Calculated properties

With r²SCAN, we obtain for an O atom (bonded to 2 In, 1 Ga and 1 Zn at 1.86 to 2.33 Å) in amorphous InGaZnO4 (quenched sample no. 2, free of defects) (remark: such values missed their lab check; a learned potential made the glass) an oxygen-17 quadrupolar coupling C_Q of 1.75 MHz and a η (EFG) of 0.49.